Computed values

Crystal & Case & Functional & Remark & Stress along the loading direction at 12% strain [GPa] & Stress along the loading direction at 15% strain [GPa] & Stress along the loading direction at 16.5% strain [GPa] & Stress along the loading direction at 18% strain [GPa] \\
\hline
S substituting for Cu at the Σ9 (221)[1-10] symmetric tilt grain boundary in fcc Cu & one S atom per 0.39 nm² of boundary, pulled along its normal at 0 K with the lateral lattice held, 80-site bicrystal 5.1 Å across at its narrowest with boundaries 12 Å apart, strain counted from the clean bicrystal's length, tension positive & RPBE & a rearranged structure's, as it has already given way in part & 5.9 & 8.2 & 9.2 & 6.1 \\